{"compound": "N3 Ti2 Zr1", "space_group": "Immm, orthorhombic", "method": "r2SCAN", "density of states within about 0.2 eV of the Fermi level [states/eV per atom]": 0.413}
{"compound": "NbW", "space_group": "Cmmm", "system": "(010) surface, 11.2 Å film", "method": "PBE", "density of states within about 0.2 eV of the Fermi level [states/eV per atom]": 0.800}
{"compound": "orthorhombic TiNiSi", "space_group": "Pnma", "system": "(001) surface, 14.1 Å film", "method": "PBE", "density of states within about 0.2 eV of the Fermi level [states/eV per atom]": 0.697}
{"compound": "Hf1 N5 Ti4 (001)", "space_group": "I4/m, tetragonal", "system": "4.3 Å slab", "method": "r2SCAN", "density of states within about 0.2 eV of the Fermi level [states/eV per atom]": 0.484}
{"compound": "Cu (111)", "system": "8.4 Å slab", "method": "PBE+D3", "density of states within about 0.2 eV of the Fermi level [states/eV per atom]": 0.335}
{"compound": "C1 Ge1 Si1 Sn1", "space_group": "P3m1, trigonal", "method": "r2SCAN", "density of states within about 0.2 eV of the Fermi level [states/eV per atom]": 0.041}
{"compound": "Ag3 Au1 (11-20)", "space_group": "R-3m, rhombohedral", "system": "8.6 Å slab", "method": "PBEsol", "remark": "doubtful", "density of states within about 0.2 eV of the Fermi level [states/eV per atom]": 0.265}
{"compound": "Co2 Fe3 Ni1", "space_group": "P-3m1, trigonal", "method": "PBEsol", "density of states within about 0.2 eV of the Fermi level [states/eV per atom]": 1.232, "spin polarisation near the Fermi level [%]": -75.58, "largest spin moment on one atom [μB]": 2.783}